{"compound": "amorphous gallium zinc oxide with an atomic Ga:Zn ratio of 2:1", "system": "Ga atom (bonded to 5 O; 3.46 Å from the defect) at an O vacancy (charge +2; the missing O was bonded to 2 Ga and 1 Zn; nearest metals Ga at 1.9 Å, Ga at 2.1 Å, Zn at 2.5 Å, Ga at 3.4 Å and Ga at 3.5 Å)", "method": "HSE06 on r2SCAN geometries", "remark": "such values missed their lab check; a learned potential made the glass", "nuclear quadrupole coupling constant C_Q of ⁷¹Ga [MHz]": 7.5}
{"compound": "CrO2Cl2(g) + CH3CH(CH3)OH(g) → CrO2(CH3CH(CH3)O)Cl(g) + HCl(g)", "method": "transition-state theory with Eckart tunneling on PW6B95-D3(BJ)//ωB97X-D3(BJ)", "remark": "the same calculation in ωB97M-V missed its lab check on rates", "log10 of the high-pressure-limit rate constant (cm³ molecule⁻¹ s⁻¹) at 100 °C": -22.8, "log10 of the high-pressure-limit rate constant (cm³ molecule⁻¹ s⁻¹) at 200 °C": -21.3, "log10 of the high-pressure-limit rate constant (cm³ molecule⁻¹ s⁻¹) at 300 °C": -20.2, "log10 of the high-pressure-limit rate constant (cm³ molecule⁻¹ s⁻¹) at 400 °C": -19.5}
{"compound": "CdTe", "system": "Mo on the Cd site, spin-polarized, total moment 2 μB at charge state +2 and 3 μB at charge state +1", "method": "DD-r2SCAN", "remark": "such barriers missed their lab check, and real ones can be far lower", "Marcus-theory energy barrier to electron capture, initial charge +2 [eV]": 0.57, "nonradiative hole capture barrier in the Marcus approximation, charge state +1 before capture [eV]": 0.02}
{"compound": "a-InGaZnO4 (low density, 5.24 g/cc)", "system": "Zn atom (bonded to 5 O; 3.76 Å from the defect) at an O vacancy with one H 3.1 Å away (charge -1; as H on metal; the missing O was bonded to 1 In, 2 Ga and 1 Zn; the metals nearest to the vacant site are Zn at 1.6 Å, In at 2.0 Å, Ga at 2.3 Å, In at 3.2 Å and Ga at 3.4 Å)", "method": "r²SCAN", "remark": "such values missed their lab check; a learned potential made the glass; it may ionize in a larger cell; metals trap two of the electrons, and in HSE06 such forms are almost never as stable as charge +1", "zinc-67 quadrupolar coupling C_Q [MHz]": -23.9, "η (EFG)": 0.83}
{"compound": "a shorted capacitor of wurtzite GaN (0001) between V-ended VN(111) electrodes", "system": "8 cation planes thick, rock-salt VN strained to fit the film, single domain, planes counted from the interface that the polarization points away from", "method": "r2SCAN+rVV10", "remark": "not checked against measurements; an interface reacted", "mean net Bader charge on the cations of cation layer 1 [e]": 1.15, "mean net Bader charge on the cations of cation layer 2 [e]": 1.60, "mean net Bader charge on the cations of cation layer 3 [e]": 1.62, "mean net Bader charge on the cations of cation layer 4 [e]": 1.62, "mean net Bader charge on the cations of cation layer 5 [e]": 1.62, "mean net Bader charge on the cations of cation layer 6 [e]": 1.62}
{"compound": "gas-phase dissociative ionization e⁻ + ScCl3(thf) → ScCl2(thf)⁺ + Cl + 2 e⁻", "system": "thf: tetrahydrofuran", "method": "ωB97M-V//ωB97X-D3(BJ)", "remark": "not checked against measurements", "thermochemical threshold at 0 K [eV]": 11.08}
{"compound": "α-cristobalite SiO2(101) with 4.9 single silanols per nm²", "system": "band of the N-C stretch of CH2 bonded to C and N (mixed with the C-C stretch of CH3 bonded to C; the lower in wavenumber of 2 such; one mode per cell) at the reacting site after the step O-H* + Hf(NEtMe)4 → O-Hf(NEtMe)3* + HNEtMe, 1.6 nm² cell", "method": "rev-vdW-DF2", "remark": "the product may have lower forms", "mean bond length ⟨r⟩ of the stretching bonds [angstrom]": 1.485}
{"compound": "BAs", "space_group": "F-43m", "system": "P on B's site at the B core of the 30° Shockley partial, Burgers vector 1/6⟨112⟩, line along ⟨110⟩, glide plane (111), core structure: glide set, with its core atoms paired along the line, one defect per 13.5 Å of line", "method": "r²SCAN", "shortest bond length of P at the dislocation core in the +1 charge state [angstrom]": 1.97, "Löwdin charge on P at the dislocation core in charge state +1 [e]": 0.27, "Hirshfeld magnetic moment of P at the dislocation core in charge state +1 [μ_B]": 0.20, "distance from the dislocation core center to the most stable site, q = +1 [angstrom]": 0.4, "percentage excess in Voronoi volume, in the pristine core, at its preferred site in charge state +1 [%]": -8.0}
{"compound": "splitting of chemisorbed HBr into bromine and hydrogen adatoms on Mo(321) pre-covered by bromine at 7.2 atoms/nm²", "system": "slab area 1.11 × 10⁻¹⁴ cm² per cell", "method": "rev-vdW-DF2", "remark": "this method missed its lab check on clean surfaces' barriers; any barrier to entering the layer is left out; the saddle is mainly another motion than the bond's breaking", "saddle-point energy with respect to the gaseous reactant [eV]": -0.16}
{"compound": "amorphous gallium zinc oxide with an atomic Ga:Zn ratio of 5:1", "system": "Zn atom (bonded to 4 O; 3.41 Å from the defect) at interstitial H (charge -1; as H on metal; nearest metals Ga at 1.6 Å, Ga at 1.7 Å, Ga at 2.8 Å, Ga at 3.0 Å and Ga at 3.1 Å)", "method": "LAK on r2SCAN geometries", "remark": "such values missed their lab check; a learned potential made the glass; usually not the lowest form at this charge", "zinc-67 quadrupolar coupling C_Q [MHz]": 13.9}
{"compound": "a Si vacancy near the interface of SiO2 on 4H-SiC(1-100)", "system": "2.1 Å into the 4H-SiC from interface 2, at a site bonded to 4 C", "method": "HSE06", "remark": "one site in one model; this method missed its lab check", "A_iso(C-13) at the site of maximum spin density, q = -3 [MHz]": 142.1}
{"compound": "Ru(0001) with one hcp-bound O atom per four top-layer Ru atoms (2×2 periodicity)", "system": "C atom (bonded to 3 H and Pt; C-Pt 2.12 Å) of intact adsorbed Pt(MeCp)Me3, 0.99 nm⁻² coverage", "method": "r2SCAN ΔSCF on r2SCAN+rVV10 geometries", "remark": "not checked against measurements; partly dissociated, with a bond stretched by over 18%", "C 1s XPS chemical shift vs. C bonded to 3 H and Pt in gas-phase (MeCp)PtMe3 (adsorbate-free surface work function added) [eV]": -1.01, "initial-state part of the C 1s shift (relative to C bonded to 3 H and Pt in gaseous Pt(MeCp)Me3, after adding the adsorbate-free surface's work function) [eV]": 1.20, "final-state (screening) part of the C 1s shift (relative to C bonded to 3 H and Pt in gaseous Pt(MeCp)Me3, after adding the adsorbate-free surface's work function) [eV]": -2.21}
{"compound": "single layer of NbOI2-type NbOBr2", "system": "-1% biaxial, metal displacements within the cell antiparallel, at the polar phase's lattice parameters", "method": "PBEsol", "remark": "not checked against measurements", "E_rel (reference: polar structure) [meV per 8-atom cell]": 1.27}
{"compound": "substitutional Ti on Ni sites at the Σ11 (113)[1-10] symmetric tilt grain boundary of fluorite-type NiSi2", "system": "Γ = 1/0.72 atoms/nm²", "method": "r²SCAN", "remark": "not checked against measurements; the cut leaves faces that lie above the crystal's plain ones", "Rice-Wang change in work of separation per solute atom, solute at its most stable site on either fracture surface (negative if embrittling) [eV]": -0.49, "work of separation with solute minus that without, per area (solute at the most stable site of either fracture surface) [J/m2]": -0.11, "free-surface segregation energy from its most stable form, off the lattice sites beside an empty Ni site, in bulk NiSi2 (negative if bound) (solute at its most stable site on either fracture surface) [eV]": -1.44}
{"compound": "pristine tantalum (110) substrate", "system": "surface Ta atom (bonded to 10 Ta, and to 3 C of the adsorbate; 0.2 Å above the adsorbate-free surface's top heavy atom) beside the adsorbed product of the step RuCp2 → Ru(C5H5)* + C5H5*, 0.81 nm⁻² coverage", "method": "r2SCAN+rVV10", "remark": "the product may have lower forms", "d_min(Ta–Ta) [angstrom]": 2.81, "upper end of the Ta–Ta bond-length range [angstrom]": 3.53, "shortest surface–adsorbate Ta–C distance [angstrom]": 2.22, "d_max(Ta–C_ads) [angstrom]": 2.46}
{"compound": "a single Ir adatom on bare C54-TiSi2(001)", "method": "r2SCAN+rVV10", "remark": "a lower site may have been missed; the thin slab distorts; the surface is metastable, as it has a lower form", "nearest-neighbour distance to Si at the saddle point for the most facile hop [angstrom]": 2.22, "zTS − z_top(clean) for the lowest-barrier hop [angstrom]": 1.16, "net Bader charge at the saddle point of the lowest-energy hopping path [e]": -1.46, "magnitude of the Hirshfeld atomic spin population N↑ − N↓ of the adatom at the easiest hop's saddle point [μ_B]": 0.00}
{"compound": "the aqueous cleavage of the Si-N bond of Si(SiH3)3-NHSiH3 (a cluster model of silicon-rich nitride) by H3PO4", "system": "3 further explicit waters, etchant at 1 mol/L, direct path with no adduct", "method": "r2SCAN-D4/SMD//B3LYP-D4", "remark": "this method missed its lab check; rough, as its top isn't a saddle; ωB97M-V's Si-N barriers are far below those from measured etch rates", "ΔG‡(25 °C, largest rise from reactants or any earlier minimum) [kJ/mol]": 65.2, "base-10 logarithm of the per-bond Eyring rate in s⁻¹ at 25 °C and an etchant concentration of 1 mol L⁻¹": 1.4}
{"compound": "m-HfO2", "system": "Ba–Ta defect pair (Ba_Hf–Ta_Hf), charge 0, spin 1/2, about C1 symmetry, nucleus: Hf with 7 O at 2.03 to 2.23 Å, 2.16 Å from the atom with the most spin", "method": "HSE06", "remark": "this charge is never the stable one; the isotropic part lacks core polarization", "¹⁷⁷Hf isotropic hyperfine parameter a_iso [MHz]": -9.77, "¹⁷⁷Hf anisotropic hyperfine parameter b (A∥ = a + 2b) [MHz]": -0.53}
{"compound": "zircon-type ZrSiO4", "system": "P–H defect pair (P_Si–H_i), charge -1, spin 1/2, about C1 symmetry, nucleus: P with 1 H at 1.38 Å and 4 O at 1.58 to 1.71 Å, part of the defect, 3.83 Å from the atom with the most spin", "method": "DD-PBE0 on HSE06 geometries", "remark": "this charge is never the stable one; the isotropic part lacks core polarization", "isotropic component of the phosphorus-31 hyperfine tensor [MHz]": 1.27, "³¹P dipolar HFC A_dip (A∥ = A_iso + 2A_dip) [MHz]": 2.10}
{"compound": "reaction AlH3(N(CH3)3)* → AlH3* + N(CH3)3* on Al-terminated γ-TiAl(110) precovered with 3.7 CH3CH(CH3)O per nm²", "system": "slab area 1.37 × 10⁻¹⁴ cm² per cell", "method": "harmonic transition-state theory on rev-vdW-DF2", "remark": "this method missed its lab check on clean surfaces' barriers; the layer rearranges into a higher form than its reference, and a lower one may exist; the search may have missed a lower arrangement of the layer; the barrier may be far too high, as the top wasn't joined to the reactant; no saddle, as the path falls straight to the products; may be too fast, as any rise to the separated fragments isn't counted", "log10 of the reactive sticking probability at 300 °C, assuming no blocking by the layer": -5.7}
{"compound": "CH2CNH on Pt(111)", "method": "detailed balance with unit sticking on r2SCAN+rVV10//rev-vdW-DF2", "remark": "the same calculation in rev-vdW-DF2 missed its lab check on binding energies", "log₁₀ of the desorption rate coefficient in s⁻¹ at 200 °C": -6.5, "log₁₀ of the desorption rate coefficient in s⁻¹ at 300 °C": -2.1, "log₁₀ of the desorption rate coefficient in s⁻¹ at 400 °C": 0.9}
{"compound": "OH/H-terminated Ge(100)-(2×1) (one of each per dimer, all OH on the same side of the dimer row)", "system": "N atom (in C11H24HfN3; bonded to H, 2 C and Hf; donating an H bond to O) of reacted HfCp(NMe2)3 (turned into C11H24HfN3 (with H from the slab, on O)), 0.78 nm⁻² coverage", "method": "r2SCAN on r2SCAN+rVV10 geometries", "remark": "other products may be lower", "ground-state partial charge on N from Bader analysis [e]": -1.17, "atoms-in-molecules (AIM) charge on N with the core vacancy present and its charge counted [e]": -1.20, "adsorbate Bader electron gain in the core-hole state (overstates charge transfer)": 0.11}
{"compound": "the reaction Si2H6* → 2 SiH3* on Si-terminated NbSi2(10-12) precovered with 5.2 I per nm²", "system": "1.53 nm² cell", "method": "r2SCAN+rVV10//rev-vdW-DF2", "remark": "not checked against measurements; the surface itself rearranges; an adsorbed state may be short-lived; the layer rearranges into a higher form than its reference, and a lower one may exist", "reaction energy E_rxn, non-interacting separate adsorbates [eV]": -1.03}
{"compound": "Si(110):H with a single H on every topmost Si atom", "system": "Ru atom (bonded to 4 O) of intact adsorbed RuO4, 0.80 nm⁻² coverage", "method": "r2SCAN ΔSCF on r2SCAN+rVV10 geometries", "remark": "its lab check passed, but had no case like this; its calibration, in a metal, may not carry over; at best metastable, as a reacted form is lower; a bond of the surface opens; less sure, as electrons probably drifted into a level that the hole pulls down; functionals disagree widely; less sure for a transition metal in a compound", "Ru 3d5/2 BE (vs. E_vac of the adsorbate-free surface, one-point calibration to experiment) [eV]": 288.77}
{"compound": "OsAl", "space_group": "Pm-3m", "system": "Li on Os's site, rich limits set by the pure elements or spontaneous vacancies, ignoring other compounds", "method": "r²SCAN", "remark": "not checked against measurements", "dissolution energy of Li from bulk Li (Os-rich) [eV]": 0.39, "dissolution energy of Li from bulk Li (Al-rich) [eV]": -0.50}
{"compound": "beta-Ga2O3", "space_group": "C2/m", "system": "Fe on Ga's site next to Li on Ga's site, charge +1, spin 3, on the Ga site with 4 O at a mean 1.84 Å and the Ga site with 6 O at a mean 2.00 Å, about C1 symmetry", "method": "DD-PBE0 on HSE06 geometries", "total spin-up minus spin-down population of the Fe atoms [electrons]": 3.58, "total spin-up minus spin-down population of the Ga atoms [electrons]": -0.01, "total spin-up minus spin-down population of the Li atoms [electrons]": 0.00, "total spin-up minus spin-down population of the O atoms [electrons]": 2.43}
{"compound": "CH2CNH* → CH2CN* + H* on the Al-terminated NiAl(100) surface", "method": "optB88-vdW//rev-vdW-DF2", "remark": "not checked against measurements", "reaction energy E_rxn, non-interacting separate adsorbates [eV]": -0.31}
{"compound": "SiF3-SiH3 + HF + H3O⁺ (aqueous Si–Si cleavage, Si cluster model)", "system": "associative route in 1 M pre-associated etchant with 3 extra explicit solvent waters", "method": "LC-ωPBE-D3(BJ)/SMD//B3LYP-D4", "remark": "this method missed its lab check; the change with temperature is unreliable", "log10 of the pseudo-first-order Eyring rate constant per bond in s⁻¹ at 80 °C and 1 mol/L preassociated etchant": -11.9}
{"compound": "Ge4Se3S", "space_group": "P-1", "system": "N on the S site, ordered phase of the alloy, optimal growth conditions for incorporation, chemical potentials of -1.03 eV (N) and -0.6 eV (S) relative to their elemental references", "method": "r2SCAN+rVV10 with HSE06 band edges", "remark": "not checked against measurements", "defect formation energy of the 0 charge state for EF at the valence band edge [eV]": 2.47, "defect formation energy of the -1 charge state for EF at the valence band edge [eV]": 2.64, "formation energy with the Fermi level at midgap [eV]": 1.92}
{"compound": "bare (1-102)-oriented α-Al2O3 substrate", "system": "ordered monolayer of the amine C8H19N (R-NH2 → RNH2*, R = octyl), coverage 2.74 molecules nm⁻², 2 per surface cell", "method": "rev-vdW-DF2", "count of tail torsion angles in the gauche state [per cell]": 0, "mean number of adsorbate–substrate bonds [per molecule]": 1, "average N(molecule)–Al(surface) bond distance [angstrom]": 2.01}
{"compound": "Al2O3 on GaSb(001) (Ga-term.)", "system": "Ga atom (bonded to 2 O at 1.91 to 1.95 Å and 2 Sb at 2.67 to 2.73 Å; 0.8 Å into the GaSb from the interface) in a stack", "method": "HSE06 ΔSCF", "remark": "atoms' shifts narrowly missed their lab check; one small model of the interface", "Ga 2p core-electron binding energy shift (ΔCEBE), with the GaSb interior average set to zero [eV]": 0.60}
{"compound": "ZrN", "space_group": "Fm-3m", "system": "B interstitial, ground-state configuration, B kicks out N and occupies its site, 1 N neighbours, host N off lattice sites, B supplied by B2H6 with H2 evolved", "method": "r2SCAN+rVV10 on rescaled r2SCAN geometries", "remark": "not checked against measurements", "dissolution energy neglecting zero-point vibrations [eV]": 3.62, "solution energy including r2SCAN zero-point energy [eV]": 3.31}